First-principles data

formula & system & theory & remark & isotropic part of the ¹¹⁵In hyperfine interaction [MHz] & ¹¹⁵In dipolar hyperfine coupling T (A∥ = A$_{iso}$ + 2T) [MHz] \\
\hline
c-In$_2$O$_3$ & Fe$_{\mathrm{In}}$ defect, charge 0, spin 5/2, on the In site with 6 O at a mean 2.19 Å, about C2 symmetry, nucleus: In with 6 O at 2.13 to 2.24 Å, 3.83 Å from the atom with the most spin, mean of 2 alike & DD-PBE0 on HSE06 geometries & the isotropic part lacks core polarization & 4.30 & 0.67 \\